When tetragonal Ag3Pt3O8 [No. 92] is calculated with r2SCAN meta-GGA, the crystal density is 9.30 g/cc, the formation energy ΔE_cp relative to the most competing phases is 16 meV atom⁻¹ and the cohesive energy per atom is 3.89 eV/atom.